AlB2-type thorium disilicide(10$\bar{1}$1) surface by PBE → electron work function 3.79 eV
PrMgGe (praseodymium magnesium germanide) [P4/nmm], (111) face by r2SCAN → electron work function 3.74 eV